formula, space group, functional, result
WAl6Ge, Pm-3, the RPA on formation and cohesion (on r²SCAN's orbitals), E_coh (RPA) 4.06 eV atom⁻¹; E_f (RPA) -0.103 eV atom⁻¹
Nd3Bi7(010) surface, Immm, r²SCAN+rVV10, WF 4.50 eV